{"compound": "TaB2", "space_group": "P6/mmm", "system": "Ag migration by the vacancy mechanism, on Ta's site, paired with a vacancy of Ta", "method": "optB86b-vdW on r2SCAN geometries", "remark": "not checked against measurements", "Eb(solute–vacancy), with Eb > 0 for attraction [eV]": 0.10}
{"compound": "OsAl", "space_group": "Pm-3m", "system": "copper diffusion via vacancies, replacing aluminum, with an aluminum-site vacancy as its partner", "method": "PBEsol on r2SCAN geometries", "remark": "not checked against measurements; in the lowest pair an atom of Os has filled the Al vacancy and left its own site empty", "Eb(solute–vacancy), with Eb > 0 for attraction [eV]": 0.21}
{"compound": "TiSi2", "space_group": "Cmcm", "system": "silver diffusion via vacancies, Si-site substitution plus Si vacancy, a < c < b cell convention", "method": "PBEsol on r2SCAN geometries", "remark": "not checked against measurements", "Eb(solute–vacancy), with Eb > 0 for attraction [eV]": -0.18}
{"compound": "Nb2N", "space_group": "P-31m", "system": "palladium diffusion via vacancies, replacing niobium, with a niobium-site vacancy as its partner", "method": "optB86b-vdW on r2SCAN geometries", "remark": "not checked against measurements", "Eb(solute–vacancy), with Eb > 0 for attraction [eV]": 0.27}